DFT results

Y₂ScZr₃N₆ [C2/m], (010) surface plane, 14.7 Å thick film by HSE06 => work function φ 2.74 eV
La₃Ti₂N₆ [I4/mmm], (101) surface plane, 7.7 Å thick film by HISS (remark: doubtful: it includes the strain energy of another functional's geometry) => surface formation energy 1.28 J/m2
VMoRu [P4/nmm], (100) surface, 7.5 Å film by HSEsol (remark: doubtful: it includes the strain energy of another functional's geometry) => surface formation energy 3.40 J/m2
Nb2Sn2S7Se [P3m1], neutral S vacancy (site 6 of 7), 36-atom cell, from the pure elements by PET-OMat-S (machine-learned potential) (remark: doubtful: it includes the strain energy of another functional's geometry) => formation enthalpy 2.08 eV
Cs₂MgCl₄ [I4/mmm], (100) surface plane, 12.6 Å thick film by LDA => E_vac − E_VBM 5.86 eV
ordered MoGe₀.₇₅Si₁.₂₅ [P4mm], molybdenum-site niobium (Nb_Mo) (site 4 of 4), substitution level 1/16 by r²SCAN => DOS near EF (about ±0.4 eV) 0.176 states/eV per atom
YWC₂ [Pnma], (110) surface plane, 4.3 Å thick film by PBEsol => surface formation energy 2.37 J/m2
SrNi4P2 [Cmmm], (110) surface, 14.9 Å film by PBEsol => work function φ 4.43 eV